First-principles data

When intermetallic RuAl (space group Pm-3m) (in shear on (112) along [11-1], other stresses relaxed) is calculated with r²SCAN (remark: run without spin, though a magnetic state lies lower at the highest stress; past the first instability in r2SCAN), the shortest Ru-Al distance (among the unstrained crystal's neighbours, at the highest stress) is 2.52 Å, the longest Ru-Al distance (among the unstrained crystal's neighbours, at the highest stress) is 2.97 Å, the shortest Ru-Ru distance (among the unstrained crystal's neighbours, at the highest stress) is 2.77 Å, the longest Ru-Ru distance (among the unstrained crystal's neighbours, at the highest stress) is 3.19 Å, the shortest Al-Al distance (among the unstrained crystal's neighbours, at the highest stress) is 2.77 Å and the longest Al-Al distance (among the unstrained crystal's neighbours, at the highest stress) is 3.19 Å.
We ran PBE0-D3(BJ)/SMD//B3LYP-D4 with no outer waters on the aqueous conversion of [Pb(HO2)(H2O)4]⁺ (roughly square pyramidal, singlet, ligand bound by 1 O, protonated at O) to [Pb(HO2)(H2O)3]⁺ (seesaw, singlet, ligand bound by 1 O, protonated at O) (balanced by liquid water; ligand, in any protonation state: peroxide) (remark: not checked against measurements) and found that its standard Gibbs energy change at 25 °C is -10.5 kJ/mol.
We ran DD-RSH-CAM on an iridium atom occupying a zinc lattice site in zinc indium gallium oxide (ZnInGaO4) (space group R3m) (remark: spin-orbit coupling matters here, and is left out; less sure for a partly filled d or f shell; the host's gap may be too wide) and found that its transition level above valence band (+3/+2) is 2.22 eV, its transition level below conduction band (+3/+2) is 2.24 eV, its transition level above valence band (+2/+1) is 2.80 eV, its transition level below conduction band (+2/+1) is 1.66 eV, its transition level above valence band (+1/0) is 4.24 eV and its transition level below conduction band (+1/0) is 0.22 eV.
We ran HSE06 on r2SCAN geometries on the mixed threading dislocation in indium nitride (InN) (space group P63mc) (Burgers vector 1/3⟨11-23⟩, line along [0001], glide plane (1-100), lowest core structure found, dipole array with cores 19 Å apart) (remark: this method missed its lab check; the cell has little or no gap, so it may not be converged) and found that its highest filled level above the bulk valence band (over both cores, with a bulk gap of 0.68 eV) is 0.34 eV and its lowest empty level above the bulk valence band (over both cores, with a bulk gap of 0.68 eV) is 0.53 eV.
We ran rev-vdW-DF2 on CHCHC* on Co/Si-terminated CoSi(100) (remark: this method missed its lab check) and found that its formation energy (against CH4(g) and H2(g)) is 3.70 eV.
When adsorbed Pt cluster of size n = 2 on Pt(111) (lowest flat-lying form) is calculated with r2SCAN+rVV10 (remark: the program warned about an electronic state), the shortest Pt-Pt distance within the cluster is 2.60 Å, the shortest distance to a surface Pt atom is 2.54 Å, the net Bader charge on the cluster is -0.08 e, the net Hirshfeld spin moment on the cluster is 0.0 μB and the adhesion energy against the free cluster frozen in this shape (positive if bound) is 6.99 eV.
When the reaction N-H* + Ru(dmpd)2 → N-Ru(dmpd)* + Hdmpd (Ru(dmpd)2 = bis(2,4-dimethylpentadienyl)ruthenium) on β-Si3N4(0001) with 6.0 OH and 6.0 NH per nm² (1.50 nm² cell, gas at 10 Pa) is calculated with transition-state theory on rev-vdW-DF2//r2SCAN+rVV10 (remark: this method missed its lab check on sticking probabilities; a higher saddle may lie on the way; the slab has a lower form; with estimated vibrations), the log10 of the net rate per site in s⁻¹, ignoring competing reactions (150 °C) is -20.2, the log10 of the net rate per site in s⁻¹, ignoring competing reactions (250 °C) is -16.5, the log10 of the net rate per site in s⁻¹, ignoring competing reactions (350 °C) is -14.0 and the log10 of the net rate per site in s⁻¹, ignoring competing reactions (450 °C) is -12.2.
When an isolated pair of neutral Cr and Nb atoms (lowest electronic state found, relative to the separate atoms) is calculated with scalar-relativistic PBE0 (remark: not checked against measurements), the interaction energy (2 Å apart) is -1.100 eV.
When the band of the Si-H stretch of SiH bonded to Ge and two Si (one mode per cell) at the reacting site after the step SiH2Cl2(g) → SiH2Cl* + Cl* (at two bonded surface atoms (bare Ge and bare Ge)) on otherwise H-terminated Si(110) (1.3 nm² cell) is calculated with GGA-PBEsol (remark: the product may have lower forms), the harmonic wavenumber is 2105 cm-1.
We ran r2SCAN on r2SCAN+rVV10 geometries on a C atom (in C4H13MoN2; bonded to 3 H and N; 1.8 Å above the adsorbate-free surface's top heavy atom; one of 2 alike) of the adsorbed product of the step O-Mo(NMe2)3* → O-MoH(NMe2)2* + MeN=CH2 (earlier: Mo(NMe2)4 binds at O-H and loses NMe2 as HNMe2) on (101) face of alpha-cristobalite SiO2 carrying 4.9 hydroxyls per square nanometre as single silanols (coverage 0.61 per nm²) (remark: not fully relaxed in its magnetic state; the product may have lower forms) and found that its Bader charge of C (ground state) is 0.36 e, its Bader charge of C (with the core hole, counting its charge) is -0.77 e, its adsorbate's gain of Bader electrons with the core hole (which overstates the charge transfer) is 0.12 and its range of the initial-state C 1s shifts over the like atoms (highest less lowest) is 0.29 eV.
We ran RPBE on C diffusion in bulk hcp Ru (remark: the same calculation in r2SCAN missed its lab check) and found that its energy of the substitutional C above the most stable state of C there is 1.84 eV and its energy of the interstitial C above the most stable state of C there is 0.00 eV.
We ran r2SCAN with HSE06 band edges + a hydrogenic model with r2SCAN's band mass on interstitial Li in bixbyite In2O3 (space group Ia-3) (remark: a lower state may be missing; the host's gap may be too narrow) and found that its transition level above valence band (+1/0) is 2.58 eV and its transition level below conduction band (+1/0) is 0.03 eV.
When an arsenic atom occupying a germanium lattice site in Ge4Se3S (space group P-1) (an ordered alloy, on the 2i site with 1 S + 2 Se neighbours at a mean 2.53 Å) is calculated with HSE06, the distance from the As atom to its nearest neighbour, S (charge +1) is 2.29 Å, the displacement of the As atom from the lattice site (charge +1) is 0.24 Å, the distance from the As atom to its nearest neighbour, Se (charge -1) is 2.43 Å and the displacement of the As atom from the lattice site (charge -1) is 0.93 Å.
We ran DD-r2SCAN on a substitutional sulfur atom in diamond-cubic Ge (net spin 1 μB at charge +1 and 0 μB at charge 0) (remark: it has rearranged away from the named sites) and found that its transition level above valence band (+1/0) is 0.42 eV and its transition level below conduction band (+1/0) is 0.28 eV. When Ge (Fd-3m) is measured, the defect level below the conduction band is 0.3 eV (for S, donor (+/0), substitutional).
When aqueous Si-H bond oxidation with AcOOH as the oxidant in the SiH(GeH3)F-H cluster used to model SiGe (3 further explicit waters, etchant at 1 mol/L, multistep oxidation) is calculated with LC-ωPBE-D3(BJ)/SMD//B3LYP-D4 (remark: this method missed its lab check; the change with temperature is unreliable), the log10 of the Eyring rate per bond in s⁻¹ (80 °C, 1 mol/L of etchant) is -4.0.
When perovskite CaZrO3 (stress-free, space group Pnma, pseudocubic axes a ≤ b ≤ c, single domain at 0 K and fixed strain) is calculated with r2SCAN+rVV10 with PBEsol's Born charges and ε∞, the lowest principal static permittivity is 28.7, the middle principal static permittivity is 29.4 and the highest principal static permittivity is 49.5.
When N on O's site in α-Al2O3 (space group R-3c) (charge +5, N relaxed off the site, like an interstitial beside a vacancy) is calculated with GGA-PBEsol, the on-site force constant of N (softest direction) is 7.0 eV/Å², the on-site force constant of N (intermediate direction) is 48.4 eV/Å² and the on-site force constant of N (stiffest direction) is 51.4 eV/Å².
When intermetallic Ta6Zn7 (space group R-3m) is calculated with RPBE//rev-vdW-DF2 (remark: not checked against measurements), the harmonic free energy of formation at 200 °C is -0.036 eV/atom, the harmonic free energy of formation at 300 °C is -0.028 eV/atom and the harmonic free energy of formation at 400 °C is -0.020 eV/atom.
We ran r2SCAN+rVV10 on an M-phase (P21/c) Hf0.5Zr0.5O2 (001) film with 2 layers of metal ions and vacuum on both sides (Hf and Zr in alternate planes, in-plane lattice relaxed, with areas as cut, bare) (remark: not checked against measurements; the film left that phase as it relaxed, and what it became depends on the search) and found that its effective coordination number in cation layer 1 (counted from the surface, mean of both faces) is 4.9.
We ran r²SCAN on P at the Σ5 (001) twist GB in bcc Mo (one solute atom per 0.99 nm²) (remark: this method missed its lab check) and found that its segregation energy from a substitutional site in bulk Mo (negative if bound) (most stable site) is -1.78 eV.
We ran r2SCAN+rVV10 on AbA-BcB-AbA-BaB-AcA-stacked 5-layer MoS2 (sites lettered from the bottom, anions in capitals) (remark: not checked against measurements) and found that its interlayer binding energy (per interface) is 22.18 meV/Å², its electrostatic potential step (vacuum above minus below) is -54.8 mV and its out-of-plane 2D polarization (positive upward) is -0.485 pC/m.
We ran binary-encounter-Bethe (BEB) theory on Hartree-Fock orbitals with an ωB97M-V threshold on gaseous SeO2Cl (name: chlorodioxoselenium) (remark: not checked against measurements; its ionization threshold is unsure) and found that its electron-impact ionization rate coefficient (Maxwellian electrons, kT = 2 eV) is 7.8e-17 m³/s, its electron-impact ionization rate coefficient (Maxwellian electrons, kT = 3 eV) is 8.7e-16 m³/s, its electron-impact ionization rate coefficient (Maxwellian electrons, kT = 5 eV) is 7.3e-15 m³/s and its electron-impact ionization rate coefficient (Maxwellian electrons, kT = 10 eV) is 4.6e-14 m³/s.
We ran ωB97M-V/C-PCM//B3LYP-D4 on Si–N bond cleavage by F⁻ in the silicon nitride cluster model Si(NH2)3-NHSiH3 in aqueous solution (3 further explicit waters, etchant at 1 mol/L, associative path) (remark: this method missed its lab check) and found that its Gibbs energy of the reactant complex relative to the separated reactants (25 °C) is 31.2 kJ/mol, its Gibbs energy of the first transition state relative to the separated reactants (Si-F forms, 25 °C) is 73.0 kJ/mol, its Gibbs energy of the first intermediate relative to the separated reactants (adduct, 25 °C) is 48.8 kJ/mol, its Gibbs energy of the second transition state relative to the separated reactants (H transfer, 25 °C) is 83.9 kJ/mol, its Gibbs energy of the second intermediate relative to the separated reactants (adduct, 25 °C) is 75.1 kJ/mol and its Gibbs energy of the third transition state relative to the separated reactants (Si-N breaks, 25 °C) is 94.1 kJ/mol.
When intermetallic VAl10 (space group Fd-3m) is calculated with rev-vdW-DF2, the volume is 17.1 Å³ per atom.